Calculated properties

* YTaN2O(010) in Pmc21, film 6.1 angstroms in thickness: HSE06 electron affinity 3.2 eV